Crystal; Space group; Case; Theory; Remark; Result
gaseous AlFI; -; name: fluoroiodoaluminium; G0W0@ωB97X-D3(BJ)//ωB97X-D3(BJ); not checked against measurements; "binding energy of occupied level 7 (counted from the highest, with levels of like energy grouped) 21.4 eV; binding energy of occupied level 8 (counted from the highest, with levels of like energy grouped) 36.2 eV"
non-crystalline In-Ga oxide of metal composition In:Ga = 1:5; -; "O atom (bonded to 3 Ga; 3.65 Å from the defect) at an O vacancy (charge +2; the missing O was bonded to 1 In and 2 Ga; nearest metals Ga at 1.7 Å, Ga at 2.3 Å, In at 2.5 Å, Ga at 3.0 Å and Ga at 3.2 Å)"; r²SCAN; "such values missed their lab check; a learned potential made the glass"; "quadrupole coupling C_Q of ¹⁷O 6.07 MHz; field-gradient asymmetry η 0.29"
monoclinic HfO2; P21/c; pair made of Sn substituting for Hf and Ta substituting for Hf, spin magnetic moments of 0 and 1 μB in charge states +1 and 0, respectively, metastable in charge state 0; HISS + one-dimensional multiphonon theory with HSE06 coupling; "one charge is never the lowest (negative U); from an extrapolated curve; near or past the s-wave limit, so it only shows fast capture; such values missed their lab check badly, and real capture can be far faster"; direct multiphonon capture cross-section at 300 K (electron capture at charge +1) 4.8e-14 cm²
MoO2I2* → MoOI2* + O* on Mo(110) precovered with 10.7 O/nm²; -; surface cell area 1.12 nm²; rev-vdW-DF2; "this method missed its lab check on clean surfaces' barriers; the layer has a lower arrangement that the search missed; the barrier may be far too high, as the path may not begin at the reactant's lowest pose; the layer rearranges into a higher form than its reference, and a lower one may exist"; "energy of the transition state relative to the gas-phase reactant -2.76 eV; energy of the transition state less that on the clean surface, both relative to the gas 3.10 eV"
4H-SiC; -; Ir at an interstitial site, 4H polytype, charge +2, spin 1/2, about Cs symmetry, nucleus: C with 4 Si at 1.87 to 1.98 Å and 1 Ir at 2.36 Å, 2.36 Å from the atom with the most spin; r2SCAN on HSE06 geometries; "this charge is never the stable one; sensitive to the k-mesh; in a test radical the isotropic part was over 25% off the all-electron value"; "isotropic ¹³C hyperfine coupling a 53.8 MHz; axial ¹³C hyperfine coupling b (A∥ = a + 2b) 10.5 MHz"
zinc-blende GaAs; F-43m; interstitial As, net spin 0 μB at charge +1 and 1 μB at charge 0, in a metastable form at charge +1; DD-r2SCAN; such values missed their lab check; "vertical emission energy if radiative (electron capture at charge +1) 0.87 eV; vertical photoionization energy (electron release from charge 0) 1.22 eV; vertical emission energy if radiative (hole capture at charge 0) 0.12 eV; vertical photoionization energy (hole release from charge +1) 0.48 eV"
rupture of the Ta–N bond of TaO(OH)2-NHTaO(OH)2 (a molecular model of the oxidised surface of tantalum nitride) by the HF2⁻ anion in water; -; 3 additional explicit H₂O, etchant at 1 mol L⁻¹, path starting with binding of the new group at the metal center; PBE0-D3(BJ)/SMD//B3LYP-D4; "this method missed its lab check; includes the metal's uptake of water; the metal may hold too few waters; forms with a further bridge, which can be much lower, were left out"; "Gibbs energy of the first transition state relative to the separated reactants (Ta-F forms, 25 °C) -75.6 kJ/mol; Gibbs energy of the first intermediate relative to the separated reactants (with the bond whole and a new group other than water on the metal, 25 °C) -126.2 kJ/mol; Gibbs energy of the second transition state relative to the separated reactants (Ta-F forms and H transfer, 25 °C) -97.8 kJ/mol; Gibbs energy of the second intermediate relative to the separated reactants (with the bond whole and a new group other than water on the metal, 25 °C) -151.2 kJ/mol; Gibbs energy of the third transition state relative to the separated reactants (Ta-N breaks, 25 °C) -108.1 kJ/mol"
clean Si(001)-2×1; -; reaction Si3H8(g) → SiH(SiH3)2* + H* (dissociative adsorption) at facing atoms of two dimer rows (bare Si and bare Si), 2.36 nm² cell; r2SCAN+rVV10; a state with two lone dangling bonds may have a lower, spin-polarized form; zero-point correction to the reaction energy (from the separated reactants to the product) 0.04 eV
hydroxylated α-Al2O3(0001), with 15.3 bridging OH per nm²; -; "band of the wag of CH2 bonded to C and Zn (mixed with the rock of CH3 bonded to C; one mode per cell) at the reacting site after the step O-SiMe3* + ZnEt2 → O-ZnEt* + SiMe3Et (earlier: SiMe3(NMe2) binds at O-H and loses NMe2 as HNMe2), 1.4 nm² cell"; GGA-PBEsol; "not checked against measurements; another conformer than in r2SCAN+rVV10; the product may have lower forms; rough, from few k-points"; infrared intensity (per cell, summed over both in-plane directions) 0.1 km/mol
non-crystalline Ga-Zn oxide of metal composition Ga:Zn = 1:5; -; "O atom (bonded to 4 Zn; 3.38 Å from the defect) at an O vacancy (charge 0; the missing O was bonded to 1 Ga and 3 Zn; nearest metals Zn at 1.4 Å, Zn at 1.8 Å, Zn at 1.9 Å, Ga at 3.0 Å and Zn at 3.4 Å)"; LAK on r2SCAN geometries; "such values missed their lab check; a learned potential made the glass; includes a lasting rearrangement of the glass"; quadrupole coupling C_Q of ¹⁷O -1.67 MHz
amorphous gallium tin oxide (Ga:Sn = 1:1 in atomic ratio) with interstitial hydrogen; -; mean over sites, E_F = E_c, versus ½H2; r²SCAN; "a learned potential made the glass; not checked against measurements; some of its traps are shallow in r2SCAN, and may ionise in a larger cell"; formation energy (charge -1) 0.29 eV
gaseous Ir(C2H4)CpCl2; -; -; ωB97X-D3(BJ); -; dipole moment 7.76 D
In-Ga-Zn oxide (amorphous, 1:2:1 metal atomic ratio); -; "Ga atom (bonded to 4 O; 3.27 Å from the defect) at interstitial H (charge -1; as a hydroxyl; nearest metals In at 2.6 Å, In at 2.6 Å, Ga at 2.7 Å, Ga at 2.8 Å and Ga at 3.0 Å)"; LAK on r2SCAN geometries; "such values missed their lab check; a learned potential made the glass; metals trap two of the electrons, and in HSE06 such forms are almost never as stable as charge +1; includes a lasting rearrangement of the glass; the sign means little, as η is near 1"; quadrupole coupling C_Q of ⁷¹Ga 18.1 MHz
Ge(001)-(2×1):H surface, apart from the reacting sites; -; "reaction SiHCl3(g) → SiHCl2* + Cl* (dissociative adsorption; SiHCl2 goes to the Ge atom and Cl to the Ga atom) at the two atoms of one dimer (bare Ge and bare Ga), 2.56 nm² surface cell"; HSE06-D3(BJ)//r2SCAN+rVV10 with a ωB97M-V cluster correction; r2SCAN+rVV10 missed its lab check on barriers; "activation barrier (from the adsorbed state) 0.87 eV; transition-state energy (relative to the separated reactants) 0.21 eV; overall barrier (largest rise from any state to a later one) 0.87 eV"
In-Ga-Zn oxide (amorphous, 5:1:3 metal atomic ratio); -; "O atom (bonded to 4 In; 3.95 Å from the defect) at an O vacancy (charge 0; the missing O was bonded to 3 In and 1 Zn; nearest metals Zn at 1.7 Å, In at 2.0 Å, In at 2.2 Å, In at 2.8 Å and Zn at 3.0 Å)"; HSE06 on r2SCAN geometries; "such values missed their lab check; a learned potential made the glass; it may ionize in a larger cell"; quadrupole coupling C_Q of ¹⁷O -2.42 MHz
wurtzite BeO; P63mc; pair made of B substituting for Be and H at an interstitial site, ground-state structure at each charge state q; DD-r2SCAN; not checked against measurements; "relaxation volume (charge -2, Fermi level at the valence band top) 15.7 Å³; relaxation volume (charge -2, Fermi level at the conduction band bottom) -0.6 Å³; slope of the formation energy with tensile biaxial strain in the (001) plane (charge -2, Fermi level at the valence band top) -557 meV/%; slope of the formation energy with tensile strain under uniaxial stress along [100] (charge -2, Fermi level at the valence band top, minimum over orientations) -267 meV/%; slope of the formation energy with tensile strain under uniaxial stress along [100] (charge -2, Fermi level at the valence band top, maximum over orientations) -148 meV/%"